Computed values

[PBEsol+DMFT] manganese tetraboride (space group No. 58), ε_biax = +2% in the (100) plane: maximum dynamically screened moment of a d shell in the paramagnetic state = 0.493 μB, largest instantaneous d-shell moment m_inst = 1.808 μB, mass enhancement factor = 2.058
[PBEsol+DMFT] CFeGaV (space group No. 186): maximum dynamically screened moment of a d shell in the paramagnetic state = 0.765 μB, largest instantaneous d-shell moment m_inst = 1.841 μB, mass enhancement factor = 1.765